Computed values

According to HISS, an O vacancy near the interface of amorphous SiO2 on amorphous InGaZnO4 (model 2) (3.2 Å into the amorphous InGaZnO4 from interface 1) (remark: one site in one model; the glass itself may hold the carrier; the defect moves or rebonds away from this site; a lower state of another sort isn't counted; an unsure charge correction; a lower structure may be missing; the same calculation in HSE06 missed its lab check) has a (+2/0) charge transition level above the VBM of amorphous InGaZnO4 of 3.34 eV.